DFT results

NaCl-type ZnO with Sn on 2.08% of cation sites, compensated by 2.08% cation-site vacancies, stress-free, one quasi-random Zn46SnO48 cell / r²SCAN+rVV10 / mean Bader charge of Zn: 1.34 e / mean Bader charge of Sn: 2.51 e / mean Bader charge of O: -1.33 e
Zn-doped antipolar orthorhombic Pbca ZrO2 with 3.12% Zn on the cation sites and 1.56% charge-compensating O vacancies on the O sites, clamped to the polar phase's (111) plane at +2% biaxial strain, in its own lowest orientation, one quasi-random Zr31ZnO63 cell / r²SCAN+rVV10 / mean Bader charge of Zn: 1.37 e / mean Bader charge of Zr: 2.69 e / mean Bader charge of O: -1.34 e